DFT results

compound; symmetry; case; theory; remark; result
orthorhombic vanadium tungsten oxide (VWO5); Amm2; in the unit cell of RuWO5; r2SCAN; -; theoretical E_gap 0.00 eV
tetragonal copper oxide (CuO); P42/mmc; -; PET-OMAD-S (machine-learned potential); -; bulk modulus K 150 GPa
monoclinic cadmium mercury zinc sulfide (CdHgZn2S4); Cm; pressurized to 6 GPa; PBEsol; without LO-TO splitting; highest optical phonon frequency at Γ 354 1/cm
tetragonal lanthanum palladium zinc silicide (LaPdZnSi2); I-4m2; -; PET-OMAD-S (machine-learned potential); -; volume per atom 17.7 Å³ per atom
HfMoSi; P-62m; -; HISS; -; D(E) averaged from about 0.2 eV below to about 0.2 eV above EF 0.545 states/eV per atom
kotulskite (PdTe); -; (0001)-plane biaxial strain: +0.5%; r2SCAN; -; "D(E) averaged from about 0.2 eV below to about 0.2 eV above EF 0.516 states/eV per atom; ⟨vF⟩ 5.810 10⁵ m/s; E_strain 0.513 meV/atom; avg. in-plane stress (+ = tension) 0.794 GPa"
trigonal intermetallic Y2ZrAg3; P-3m1; in the unit cell of Y2ZrRh3; HSE06; -; theoretical E_gap 0.00 eV
hexagonal yttrium nickel phosphide (YNiP); P63/mmc; -; LDA; -; D(E) averaged from about 0.2 eV below to about 0.2 eV above EF 0.483 states/eV per atom
tetragonal Rb2CdGeSe4; I-42m; -; r2SCAN; -; volume per atom 29.9 Å³ per atom
monoclinic lutetium aluminum tantalum oxide (LuAlTa2O8); P2/m; -; PBEsol; without LO-TO splitting; highest optical phonon frequency at Γ 822 1/cm
Cd3In3P3Se2S; Cm; at 0.5 GPa; HSE06; -; "a-axis length 7.272 angstrom; unit cell dimension b 12.60 angstrom; lattice constant c 7.341 angstrom; density 5.047 g/cm3; nearest-neighbor distance averaged over all atoms 2.557 angstrom; minimum first-shell coordination distance d_min of Cd 2.539 angstrom"
monoclinic nickel lithium antimonide (Ni4LiSb); C2/m; -; PBEsol; -; lowest zone-centre optic mode frequency (negative when imaginary) 137.9 1/cm
rhombohedral magnesium tin oxide (MgSnO3); R-3c; -; PBEsol; without LO-TO splitting; highest optical phonon frequency at Γ 691 1/cm
KI2; R-3m; -; WC; -; theoretical Eg^dir 1.479 eV
tetragonal gold aluminum telluride (AuAlTe2); I-42d; -; B3LYP; -; theoretical Eg^dir 1.237 eV
trigonal Mg2SeTe; P3m1; -; PBEsol; without LO-TO splitting; highest optical phonon frequency at Γ 291 1/cm
rhombohedral rubidium beryllium arsenide (Rb4BeAs2); R-3m; in the unit cell of Cs4BeAs2; r2SCAN; -; "nearest-neighbor distance averaged over all atoms 2.986 angstrom; mean first-shell distance ⟨R⟩ for the Rb site 4.150 angstrom"
tetragonal intermetallic Co2FeZn; P4/mmm; -; r2SCAN; -; "D(E) averaged from about 0.2 eV below to about 0.2 eV above EF 0.478 states/eV per atom; ⟨vF⟩ 4.050 10⁵ m/s; spin polarization near the Fermi level -46.23 %; largest single-site spin moment (m_max) 3.034 Bohr magnetons"
tetragonal zirconium niobium arsenide (ZrNbAs); I4/mmm; (001)-plane biaxial strain: -0.8%; HISS; -; "D(E) averaged from about 0.2 eV below to about 0.2 eV above EF 0.475 states/eV per atom; avg. in-plane stress (+ = tension) -2.894 GPa"
hexagonal chromium tin oxide (CrSnO2); P63/mmc; (11-20)-plane biaxial strain: +1.5%; PBEsol; -; volume per atom 13.4 Å³ per atom
cubic intermetallic RuCuAl2; Fm-3m; -; SCAN; -; volume per atom 12.8 Å³ per atom
rhombohedral Sr3Ca3GeS8; R-3m; -; r2SCAN; -; theoretical E_gap 0.92 eV
rhombohedral gallium aluminum oxide (GaAlO2); R-3m; under uniaxial strain of +1.2% in the [1-100] direction; r2SCAN+D4; -; D(E) averaged from about 0.2 eV below to about 0.2 eV above EF 0.011 states/eV per atom
orthorhombic intermetallic Mg3Ti3In2; Amm2; -; PBEsol; -; volume per atom 19.1 Å³ per atom